Computed values

| formula | case | functional | remark | result |
|---|---|---|---|---|
| reactant complex of the gas-phase abstraction Ru(C6H6)(chd) + Cl → Ru(cyclo[CH2CHCHCHCHCH])(C6H6) + HCl | doublet; chd: 1,3-cyclohexadiene | ωB97M-V//ωB97X-D3(BJ) | not checked against measurements | enthalpy at 298 K relative to the separated reactants -171.9 kJ/mol |
| free pair of neutral arsenic and iridium atoms | lowest-energy electronic solution found, interaction potential in units of the bare nucleus–nucleus Coulomb energy | scalar-relativistic r²SCAN | not checked against measurements | screening function (0.8 Å apart) 0.0113; screening function (0.9 Å apart) 0.00778 |
| a-InGaZnO4 model prepared by cooling at 270 K/ps | O atom (bonded to 1 In and 2 Ga; 1.80 Å from the defect) at an O vacancy holding one H (charge -1; as H on metal; the missing O was bonded to 2 In and 1 Ga; nearest metals Ga at 1.6 Å, In at 2.1 Å, In at 2.7 Å, Ga at 3.5 Å and Ga at 3.6 Å) | r2SCAN meta-GGA | not checked against measurements; a learned potential made the glass; it may ionize in a larger cell; metals trap two of the electrons, and in HSE06 such forms are almost never as stable as charge +1; without the cell's charged background, about 0.2 eV higher per unit of positive charge; with the core hole its sign may differ | initial-state O 1s binding-energy shift (relative to its element's mean in the defect-free film) -0.17 eV; initial-state O 1s binding-energy shift (relative to the same atom without the defect) -0.26 eV |
| bulk InAs (F-43m) in which Se substitutes for 6.25% of the As (N_Se = 1.1×10²¹ cm⁻³) | periodically repeated neutral impurity, at the pure host's r2SCAN+rVV10 lattice constants, SOC not included | r2SCAN meta-GGA | not checked against measurements | number of free electrons per dopant 1 |